DFT results

## Pb2NbRuO6 [P4/mmm]
optB86b-vdW results
net spin moment: 0.11 Bohr magnetons per atom

## Bi2RuFeO6 [No. 146]
DFT (PBEsol) results
net spin moment: 0.39 Bohr magnetons per atom

## KBiRu2O6 [No. 44], under uniaxial strain of -1.5% in the [001] direction
DFT (PBEsol) results
net spin moment: 0.29 Bohr magnetons per atom

## EuH2 [No. 225]
DFT (PBEsol) results
net spin moment: 2.31 Bohr magnetons per atom

## HfZr2VN4 [No. 99]
DFT-LDA results
net spin moment: 0.17 Bohr magnetons per atom

## Nb2Cr2Ni2C [No. 119]
DFT (PBE) results
net spin moment: 0.02 Bohr magnetons per atom

## Ba3NiTa2O9 [No. 164]
TPSS results
net spin moment: 0.14 Bohr magnetons per atom

## NbV2MoS6 [R3], +0.5% biaxial strain in the (0001) plane
DFT (PBE) results
net spin moment: 0.08 Bohr magnetons per atom

## RuIrCo [No. 156], P = 3 GPa
DFT (PBEsol) results
net spin moment: 0.00 Bohr magnetons per atom

## rutile MoO2
LDA (VWN) results
net spin moment: 0.00 Bohr magnetons per atom

## Zn2Cr3SbO8 [C2/m]
PBE+U results
net spin moment: 0.21 Bohr magnetons per atom

## Li7Mn4IrO12 [No. 5]
DFT (r2SCAN) results
net spin moment: 0.58 Bohr magnetons per atom